Calculated properties

* Pt6Si5 [P2_1/m]: r2SCAN, for the best-conducting or the mean polarisation (remark: above a zero of ε1 at 0.81 eV that is too damped to count) energy of the lowest plasmon for the best-conducting or the mean polarisation 20.83 eV
* TaAu4 [I4/mmm]: r2SCAN, for the best-conducting or the mean polarisation (remark: above a zero of ε1 at 2.67 eV that is too damped to count) energy of the lowest plasmon for the best-conducting or the mean polarisation 11.56 eV
* HfNbC2 [R-3m], wavelength: 633, thickness: 10: r2SCAN, for the best-conducting or the mean polarisation (remark: above a zero of ε1 at 1.76 eV that is too damped to count) energy of the lowest plasmon for the best-conducting or the mean polarisation 17.80 eV
* Ti2FeSi2 [C2/m], wavelength: 633, thickness: 10: r2SCAN, for the best-conducting or the mean polarisation (remark: above a zero of ε1 at 0.35 eV that is too damped to count) energy of the lowest plasmon for the best-conducting or the mean polarisation 19.21 eV
* Mn6AlSi [C2/m], wavelength: 633, thickness: 10: r2SCAN, for the best-conducting or the mean polarisation (remark: above a zero of ε1 at 0.58 eV that is too damped to count) energy of the lowest plasmon for the best-conducting or the mean polarisation 17.80 eV
* K3Cu8Te2S4 [C2/m]: r2SCAN+rVV10, for the best-conducting or the mean polarisation (remark: above a zero of ε1 at 1.21 eV that is too damped to count) energy of the lowest plasmon for the best-conducting or the mean polarisation 14.22 eV
* BaIn2Al2 [I4/mmm]: r2SCAN, for the best-conducting or the mean polarisation (remark: above a zero of ε1 at 1.34 eV that is too damped to count) energy of the lowest plasmon for the best-conducting or the mean polarisation 11.09 eV
* Y10Sn3Te3 [P-62m]: r2SCAN, for the best-conducting or the mean polarisation (remark: above a zero of ε1 at 0.88 eV that is too damped to count) energy of the lowest plasmon for the best-conducting or the mean polarisation 14.62 eV
* Y3Pd2Si3 [Cmcm]: r2SCAN, for the best-conducting or the mean polarisation (remark: above a zero of ε1 at 0.92 eV that is too damped to count) energy of the lowest plasmon for the best-conducting or the mean polarisation 15.27 eV
* Sr7In3N2 [Cmmm], wavelength: 555, thickness: 200: PBEsol, for the best-conducting or the mean polarisation (remark: above a zero of ε1 at 1.21 eV that is too damped to count) energy of the lowest plasmon for the best-conducting or the mean polarisation 6.69 eV
* Nb4InC2As [P-6m2]: r2SCAN, for the best-conducting or the mean polarisation (remark: above a zero of ε1 at 1.00 eV that is too damped to count) energy of the lowest plasmon for the best-conducting or the mean polarisation 20.78 eV
* VCo4Ga3 [I4/mmm]: r2SCAN, for the best-conducting or the mean polarisation (remark: above a zero of ε1 at 0.82 eV that is too damped to count) energy of the lowest plasmon for the best-conducting or the mean polarisation 17.77 eV
* Sr3Al8 [Immm]: r2SCAN, for the best-conducting or the mean polarisation (remark: above a zero of ε1 at 1.35 eV that is too damped to count) energy of the lowest plasmon for the best-conducting or the mean polarisation 12.42 eV
* Pd2Te [Pnma]: r2SCAN, for the best-conducting or the mean polarisation (remark: above a zero of ε1 at 2.68 eV that is too damped to count) energy of the lowest plasmon for the best-conducting or the mean polarisation 15.33 eV
* V-phase Sc2AlSi2: r2SCAN+rVV10, for the best-conducting or the mean polarisation (remark: above a zero of ε1 at 0.63 eV that is too damped to count) energy of the lowest plasmon for the best-conducting or the mean polarisation 16.46 eV
* Th2Cu2Sn [P4/mbm]: r2SCAN+rVV10, for the best-conducting or the mean polarisation (remark: above a zero of ε1 at 0.98 eV that is too damped to count) energy of the lowest plasmon for the best-conducting or the mean polarisation 13.89 eV